First-principles data

According to r2SCAN+rVV10, the (010) surface of ZrCl4 (space group P2/c) (ending in 2 Cl over Zr, from the bulk band edges) has an electron affinity of 4.49 eV.